Q: What does HSE give for pyrophanite (MnTiO3) [R-3]?
A: The theoretical band gap is 3.70 eV.

Task: estimate the HSE result for NiAuAgIn2 [P3m1].
Answer: theoretical band gap 0.00 eV